Computed values

[r²SCAN+rVV10] melt-quenched amorphous IGZO (Zn:In:Ga = 62:24:14) (remark: a learned potential made the glass; this method failed its lab check; its conductivities tend to be low): AF thermal conductivity at 600 K = 0.866 W/mK
[r²SCAN+rVV10] amorphous Ta51Ti49 oxide (remark: a learned potential made the glass; this method failed its lab check; its conductivities tend to be low): AF thermal conductivity at 600 K = 0.969 W/mK
[r²SCAN+rVV10] amorphous Si40La37Al23 oxide (remark: a learned potential made the glass; this method failed its lab check; its conductivities tend to be low): AF thermal conductivity at 600 K = 0.793 W/mK
[r²SCAN+rVV10] melt-quenched amorphous Se-S-Ge (10 at.% S and 9 at.% Ge, balance Se) (remark: a learned potential made the glass; this method failed its lab check; its conductivities tend to be low): AF thermal conductivity at 100 K = 0.119 W/mK, AF thermal conductivity at 150 K = 0.124 W/mK, AF thermal conductivity at 200 K = 0.127 W/mK, AF thermal conductivity at 250 K = 0.128 W/mK, AF thermal conductivity at 400 K = 0.129 W/mK, AF thermal conductivity at 500 K = 0.129 W/mK
[r²SCAN+rVV10] (La2O3)0.444(TiO2)0.421(Al2O3)0.06(HfO2)0.075 glass (remark: a learned potential made the glass; this method failed its lab check; its conductivities tend to be low): AF thermal conductivity at 600 K = 0.880 W/mK
[r²SCAN+rVV10] amorphous La51Ta49 oxide (remark: a learned potential made the glass; this method failed its lab check; its conductivities tend to be low): AF thermal conductivity at 600 K = 0.778 W/mK
[r²SCAN+rVV10] amorphous Ge13Sb9Te71Se7 (remark: a learned potential made the glass; this method failed its lab check; its conductivities tend to be low): AF thermal conductivity at 600 K = 0.132 W/mK
[r²SCAN+rVV10] amorphous Si70B25Zr5 oxide (remark: a learned potential made the glass; this method failed its lab check; its conductivities tend to be low): AF thermal conductivity at 600 K = 0.951 W/mK
[r²SCAN+rVV10] melt-quenched amorphous ZrAlSrLaON (25.9 at.% Zr, 6.9 at.% Al, 5.7 at.% Sr, 2 at.% La, 36.9 at.% O and 22.6 at.% N) (remark: a learned potential made the glass; this method failed its lab check; its conductivities tend to be low): AF thermal conductivity at 600 K = 0.978 W/mK
[r²SCAN+rVV10] amorphous Zr63Ta20La17 oxide (remark: a learned potential made the glass; this method failed its lab check; its conductivities tend to be low): AF thermal conductivity at 600 K = 1.01 W/mK
[r²SCAN+rVV10] melt-quenched amorphous Se-Sb (6 at.% Sb, balance Se) (remark: a learned potential made the glass; this method failed its lab check; its conductivities tend to be low): AF thermal conductivity at 100 K = 0.125 W/mK, AF thermal conductivity at 150 K = 0.131 W/mK, AF thermal conductivity at 200 K = 0.133 W/mK, AF thermal conductivity at 250 K = 0.134 W/mK, AF thermal conductivity at 400 K = 0.135 W/mK, AF thermal conductivity at 500 K = 0.136 W/mK
[r²SCAN+rVV10] melt-quenched amorphous silicon zirconium phosphorus oxide (Si₀.₇₁Zr₀.₂₃P₀.₀₆O₂.₀₃) (remark: a learned potential made the glass; the cells have voids; this method failed its lab check; its conductivities tend to be low): AF thermal conductivity at 600 K = 0.866 W/mK